Computed values

F (P6₃/m), at p = 4 GPa | PBEsol+D3(BJ) | theoretical bandgap energy: 2.9 eV
Ca2AlGaNb2O10 (C2) | r2SCAN | V/N: 13 Å3/atom
Zr₂HfS₆ (C2/m) | r2SCAN+D3(BJ) | mean interatomic distance between zirconium and its 6 nearest neighbouring atoms: 2.562 Å
ZnPb₃STe₂Se (Pm) | r2SCAN | V/N: 31 Å3/atom
Au₂CdF₈ (C2/m) | rVV10 | ΔH_f: -1.5 eV/atom
C (Fd-3m) | rev-vdW-DF2 | theoretical bandgap energy: 4.5 eV [measured: band gap = 5.3 eV (diamond, 0 K)]
W₅Mo₃ (I-4m2) | r2SCAN | V/N: 16 Å3/atom
Al₃Cu₂Sc (P6/mmm) | r2SCAN | frequency of the lowest Γ-point optical mode (negative values denote imaginary frequencies): 90.87 cm⁻¹